Simulation summary

* clean Cu(111) surface, reaction C5H7N2* + H2O → IMe + OH* at a full inhibitor layer of 1,3-dimethylimidazol-2-ylidene (bound by IMe → C5H7N2* + ½ H2; 3.4 per nm²), 1.48 nm² supercell, gas pressure 10 Pa: transition-state theory on r2SCAN+rVV10 (remark: this method missed its lab check on layers' densities and losses) Arrhenius activation energy of the reaction from the adsorbed state (250 °C) 0.69 eV, log10 of the prefactor of the reaction from the adsorbed state in s⁻¹ (250 °C) 11.0, log10 of the rate constant of the reaction from the adsorbed state in s⁻¹ (250 °C) 4.3, log10 of the reverse rate constant in s⁻¹ (250 °C) 5.3, Arrhenius activation energy of desorption of the gaseous product (250 °C) 1.06 eV, log10 of the prefactor of desorption of the gaseous product in s⁻¹ (250 °C) 18.6
* product state of O-H* + Ru(cymene)(chd) → O-Ru(cymene)(chd·H)* on amorphous SiO2 with 4.1 OH per nm², reaction Ru(cymene)(chd·H)* + H2 → RuH(cymene)(chd·H)* + H* (with that H on an atom that held the fragment), 1.45 nm² supercell, gas pressure 10 Pa: transition-state theory on ωB97M-V//r2SCAN+rVV10 (remark: not checked against measurements; a lower path may exist; a product has no bond to the surface, and might desorb; one patch of a glass that a learned potential made; other bonds change too; the precursor's own reaction is doubtful; the slab has a lower form) log10 of the reverse rate constant in s⁻¹ (250 °C) -2.1
* non-crystalline HfO2 with 6.7 surface OH groups per square nanometer, reaction [C4H9S]* + HfCpCl3 → Cl* + [C4H9S]Hf(C5H5)Cl2 (HfCpCl3 = trichloro(cyclopentadienyl)hafnium) at a full inhibitor layer of butanethiol (bound by BuSH + OH* → C4H9S* + H2O; 3.3 per nm²), surface cell area 1.19 nm²: ωB97M-V//r2SCAN+rVV10 (remark: not checked against measurements; in the adsorbed product the ligand only bridges to the surface; one patch of a glass that a learned potential made) reaction energy (from the separated reactants to the adsorbed products) -0.85 eV
* bare TiN(100) surface, reaction Ru(EtCp)2 → C14H17Ru* + H* (by C-H scission, on the surface's metal atoms; Ru(EtCp)2 = bis(ethylcyclopentadienyl)ruthenium) at a full inhibitor layer of CF3C2H4SH (bound by CF3C2H4SH → C3H4SF3* + ½ H2; 5.6 per nm²), 1.78 nm² supercell, gas pressure 10 Pa: transition-state theory on r2SCAN+rVV10 (remark: not checked against measurements; from a constrained structure, not a true saddle; the final products' energy is unknown; with estimated vibrations) log10 of the net rate per site in s⁻¹, ignoring competing reactions (150 °C) -69.3, log10 of the net rate per site in s⁻¹, ignoring competing reactions (250 °C) -56.3, log10 of the net rate per site in s⁻¹, ignoring competing reactions (350 °C) -47.3
* Si-H/NH-terminated β-Si3N4(0001) (6.0 and 6.0 nm⁻², respectively), reaction Si-H* + Ru(dmbd)(CO)3 → Si-Ru(CO)3(dmbd·H)* (Ru(dmbd)(CO)3 = tricarbonyl(2,3-dimethylbutadiene)ruthenium), surface cell area 1.50 nm²: ωB97M-V//r2SCAN+rVV10 (remark: not checked against measurements) reaction energy (from the separated reactants to the adsorbed products) 0.49 eV
* Si(100)-(2×1) surface with one NH2 and one H per dimer and all NH2 groups aligned on one side of the row, reaction N-H* + Hf(MeCp)2Me(OMe) → N-Hf(MeCp)2Me* + MeOH (Hf(MeCp)2Me(OMe) = methoxo(methyl)bis(methylcyclopentadienyl)hafnium), 1.18 nm² supercell, gas pressure 10 Pa: transition-state theory on rev-vdW-DF2//r2SCAN+rVV10 (remark: this method missed its lab check on sticking probabilities; a lower path may exist; crowded by its periodic images; with estimated vibrations) log10 of the rate constant of the reaction from the adsorbed state in s⁻¹ (250 °C) 1.2
* non-crystalline Al2O3 with 7.2 surface OH groups per square nanometer, reaction WOCl4 → WOCl3* + Cl* at a full inhibitor layer of aniline (bound by aniline + OH* → C6H6N* + H2O; 4.5 per nm²), less one molecule per cell,, surface cell area 1.11 nm²: HSE06-D3(BJ)//r2SCAN+rVV10 (remark: not checked against measurements; one patch of a glass that a learned potential made; the slab has a lower form) reaction energy (from the separated reactants to the adsorbed products) 1.13 eV
* bare W(110), reaction Mo(cht)(CO)3 → Mo(cht)(CO)2* + CO* (Mo(cht)(CO)3 = tricarbonyl(cycloheptatriene)molybdenum) at a full inhibitor layer of 3-hexyne (bound by hexyne → C6H9* + ½ H2; 3.4 per nm²), less one molecule per cell,, 1.48 nm² cell, gas at 10 Pa: transition-state theory on r2SCAN+rVV10 (remark: not checked against measurements; a spectator ligand has slipped on or left its metal; from a constrained structure, not a true saddle; the rate leaves out the wait in a deeper state, so may be far too fast; the top may be a constrained point on the way into the layer; with estimated vibrations) log10 of the reverse rate constant in s⁻¹ (250 °C) -11.1
* wurtzite CoO(0001) with 5.7 bridging OH per nm² (a model of native cobalt oxide), reaction [C6H6N]* + Ru(tmm)(CO)3 → [C6H6N]Ru(tmm)(CO)2* + CO (Ru(tmm)(CO)3 = tricarbonyl(trimethylenemethane)ruthenium) at a full inhibitor layer of aniline (bound by aniline + OH* → C6H6N* + H2O; 3.6 per nm²), surface cell area 1.40 nm²: rev-vdW-DF2//r2SCAN+rVV10 (remark: not checked against measurements; from a constrained structure, not a true saddle; this method nearly closes the oxide's gap) transition-state energy (relative to the separated reactants) 3.76 eV, activation barrier (from the adsorbed state) 4.33 eV
* amorphous MoO3 with 4.1 OH per nm² (a model of molybdenum's native oxide), reaction [C4H10O3P]* + Ru(tmm)(CO)3 → [C4H10O3P]Ru(tmm)(CO)2* + CO (Ru(tmm)(CO)3 = tricarbonyl(trimethylenemethane)ruthenium) at a full inhibitor layer of butylphosphonic acid (bound by BuPO3H2 + OH* → PC4H10O3* + H2O; 3.4 per nm²), less one molecule per cell,, 1.46 nm² cell, gas at 10 Pa: transition-state theory on HSE06-D3(BJ)//r2SCAN+rVV10 (remark: not checked against measurements; a structure isn't fully relaxed; from a constrained structure, not a true saddle; its electronic state is in doubt; may be too low, as electrons probably enter the slab's coarsely sampled conduction band; one patch of a glass that a learned potential made; the reference layer relaxed to a lower form; with estimated vibrations) log10 of the net rate per site in s⁻¹, ignoring competing reactions (150 °C) -18.2, log10 of the net rate per site in s⁻¹, ignoring competing reactions (250 °C) -14.8, log10 of the net rate per site in s⁻¹, ignoring competing reactions (350 °C) -12.5
* clean Mo(110) surface, bis(ethylbenzene)molybdenum adsorbed on a full inhibitor layer of butylphosphonic acid (bound by BuPO3H2 → PC4H10O3* + ½ H2; 5.9 per nm²), less one molecule per cell,, 1.54 nm² supercell, gas pressure 10 Pa: transition-state theory on rev-vdW-DF2//r2SCAN+rVV10 (remark: not checked against measurements; the reference layer relaxed to a lower form; with estimated vibrations) log10 of the equilibrium fractional coverage by the intact molecule, ignoring reactions (250 °C) -10.4
* bare TaN(100) (cubic, distorted), tetrakis(ethylmethylamido)hafnium adsorbed, 1.54 nm² supercell, gas pressure 10 Pa: transition-state theory on rev-vdW-DF2//r2SCAN+rVV10 (remark: not checked against measurements; a structure isn't fully relaxed; its electronic state is in doubt; the ideal slab's distortion is peculiar to this cell) log10 of the equilibrium fractional coverage by the intact molecule, ignoring reactions (250 °C) 0.0
* clean Ru(0001) surface, reaction [C5HF6O2]* + Ru(tmm)(CO)3 → [C5HF6O2]Ru(tmm)(CO)2* + CO (Ru(tmm)(CO)3 = tricarbonyl(trimethylenemethane)ruthenium) at a full inhibitor layer of hexafluoroacetylacetone (enol) (bound by Hhfac → C5HO2F6* + ½ H2; 2.5 per nm²), 1.57 nm² supercell, gas pressure 10 Pa: transition-state theory on optB88-vdW//r2SCAN+rVV10 (remark: not checked against measurements; from a constrained structure, not a true saddle; the final products' energy is unknown; with estimated vibrations) log10 of the net rate per site in s⁻¹, ignoring competing reactions (150 °C) -26.1, log10 of the net rate per site in s⁻¹, ignoring competing reactions (250 °C) -21.4, log10 of the net rate per site in s⁻¹, ignoring competing reactions (350 °C) -18.1
* hexagonal La2O3(0001) surface with a hydroxyl density of 10.0 OH/nm², reaction Hf(NMe2)4 → Hf(NMe2)3* + NMe2* (Hf(NMe2)4 = tetrakis(dimethylamido)hafnium), 1.20 nm² supercell, gas pressure 10 Pa: transition-state theory on ωB97M-V//r2SCAN+rVV10 (remark: r2SCAN+rVV10 missed its lab check on sticking probabilities; a lower path may exist; includes a rearrangement of the surface; the product can fall back, so it assumes a further step that takes 1 s; the slab has a lower form; the surface has many forms, and lower ones may exist; with estimated vibrations) log10 of the net rate per site in s⁻¹, ignoring competing reactions (150 °C) -7.6, log10 of the net rate per site in s⁻¹, ignoring competing reactions (250 °C) -7.1, log10 of the net rate per site in s⁻¹, ignoring competing reactions (350 °C) -9.3, log10 of the net rate per site in s⁻¹, ignoring competing reactions (450 °C) -11.0
* hydroxylated monoclinic ZrO2(-111), with 4.5 bridging OH per nm², reaction Si(nPr)(OMe)3 → Si(nPr)(OMe)2* + OMe* (with one of the surface's OH pulled off it and onto the Si; Si(nPr)(OMe)3 = trimethoxy(propyl)silane), 1.33 nm² cell: ωB97M-V//r2SCAN+rVV10 (remark: not checked against measurements) reaction energy (from the separated reactants to the adsorbed products) -1.98 eV
* bare Pt(111), H2 adsorbed on a full inhibitor layer of butanethiol (bound by BuSH → C4H9S* + ½ H2; 5.4 per nm²), 1.67 nm² cell: RPBE//r2SCAN+rVV10 (remark: r2SCAN+rVV10 missed its lab check on layers' densities and losses; the reference surface relaxed to a lower form) molecular adsorption energy (negative if bound) 0.02 eV
* bare Co(0001), reaction C2H3O2* + H2O → AcOH + OH* at a full inhibitor layer of acetic acid (bound by AcOH → C2H3O2* + ½ H2; 6.8 per nm²), 1.47 nm² cell: optB88-vdW//r2SCAN+rVV10 (remark: r2SCAN+rVV10 missed its lab check on layers' densities and losses; other bonds change too) reaction energy (from the separated reactants to the separated products) 0.16 eV
* (0001)-oriented wurtzite ZnO with a hydroxyl-terminated surface carrying 5.6 bridged OH groups/nm², reaction O-[C3H9Si]* + Ru(EtCp)2 → O-Ru(EtCp)* + [C3H9Si]EtCp (Ru(EtCp)2 = bis(ethylcyclopentadienyl)ruthenium) at a full inhibitor layer of (dimethylamino)trimethylsilane (bound by SiMe3(NMe2) + H* → SiC3H9* + C2H7N; 2.8 per nm²), less one molecule per cell,, surface cell area 1.44 nm²: optB88-vdW//r2SCAN+rVV10 (remark: not checked against measurements; from a constrained structure, not a true saddle; the polar slab has an unscreened field) transition-state energy (relative to the separated reactants) 3.72 eV, activation barrier (from the adsorbed state) 4.93 eV
* bare NiAl(110) surface, MoO2Cl2 adsorbed on a full inhibitor layer of aniline (bound by aniline → C6H6N* + ½ H2; 4.3 per nm²), surface cell area 0.92 nm²: rev-vdW-DF2//r2SCAN+rVV10 (remark: not checked against measurements; it binds more strongly between the inhibitors) molecular adsorption energy (negative if bound) -0.35 eV